Within r2SCAN on HSE06 geometries, Li on Zn's site next to a vacancy of O in wurtzite ZnO (space group P63mc) (charge 0, spin 1/2, about Cs symmetry, nucleus: Zn with 3 O at 1.94 to 1.95 Å, with the most spin, mean of 2 alike) (remark: this charge is never the stable one) is found to have an eQV_zz/h (⁶⁷Zn) of 36.5 MHz and a site spin magnetisation (Voronoi-cell integration) of 0.186 electrons.